DFT results

compound	symmetry	system	functional	remark	electron affinity χ [eV]	expt.
SrScAgSSe2	Cmcm	(110) surface, 11.5 Å film	HSE	-	3.1	-
CsAgCl2	Cmcm	(001) surface, 11.1 Å film	GGA-PBEsol	-	2.8	-
BiCsSn(11-20)	P6₃mc	9.2 Å thick film	GGA-PBEsol	-	3.0	-
AuGaS₂(11-20)	R-3m	5.4 Å thick film	optB88-vdW	doubtful: the cell's symmetry or starting geometry may have kept it from a lower structure	5.0	-
KCuTe	-	(11-20) film, about 11 Å thick (on the ordered crystal's own axes), with Na for the outermost K	GGA-PBEsol	-	3.2	-
AlLiSe₂(110)	I-42d	10.3 Å thick film	GGA-PBEsol	-	3.5	-
rock salt AgBr(001)	-	14.2 Å thick film	HSE06@PBE	-	4.3	AgBr (Fm-3m): electron affinity 3.5 eV (approximate value)
S₃Sc₂(10-10)	R-3c	7.4 Å thick film	r²SCAN	-	4.6	-
xenotime-type AsO₄Sc(110)	-	4.8 Å thick film	DFT-LDA	-	4.7	-
HfO₃Pb(110)	C2/m	11.2 Å thick film	rev-vdW-DF2	-	2.5	-
AgF₄La(101)	P4/mmm	13.2 Å thick film	r2SCAN+D3(BJ)	-	2.9	-
HfTiSe4	C2/m	sheet, 1 layer	r2SCAN+rVV10	-	5.4	-
HgTeCl	P-1	sheet, 4 layers	r2SCAN+D3(BJ)+SOC	-	4.5	-
GeMgN₂(010)	P2₁/c	9.8 Å thick film	HSE12	-	2.6	-
Ca₂HfO₄(100)	Pbam	8.5 Å thick film	vdW-DF-C09	-	3.2	-
CdMgSe₄Zn₂(010)	Cm	10.3 Å thick film	HSE	-	3.6	-
Ge₃SeSn₂Te₄(100)	Imm2	8.4 Å thick film	HSE	-	4.1	-
Cu₂S₄Tl₂Zr(010)	C2/m	3.7 Å thick film	r²SCAN	-	4.2	-
Br₅Cs₂Li₃(010)	C2/m	4.3 Å thick film	HSE	-	1.6	-
Cl₄MoOTl	-	P incorporated on the O sublattice (PO) in a sheet, 1 of 4 replaced	DFT-LDA	-	5.9	-
In₅S₇(110)	C2/m	7.2 Å thick film	r2SCAN+SOC	-	5.0	-
F₃Li₂Rb(100)	I4/mmm	3.9 Å thick film	WC	-	1.1	-
Br₂Cl₄Cs₂S(100)	I4/mmm	11.1 Å thick film	GGA-PBEsol	-	4.4	-
CuMoO₄(110)	Cmcm	14.4 Å thick film	HISS	-	3.3	-